First-principles data

non-crystalline InGaZnO4 formed by cooling at 3 kelvin per picosecond, In atom (bonded to 6 O; 2.64 Å from the defect) at interstitial H (charge +1; as a hydroxyl; nearest metals Zn at 2.4 Å, Zn at 2.4 Å, In at 2.6 Å, Zn at 2.7 Å and In at 2.9 Å); r2SCAN (remark: not checked against measurements; a learned potential made the glass; without the cell's charged background, about 0.2 eV higher per unit of positive charge; with the core hole its sign may differ); In 1s BE shift (initial state only) vs. mean In BE of the defect-free film: -0.41 eV; initial-state contribution to the In 1s binding energy shift, referenced to the same atom with no defect present: 0.20 eV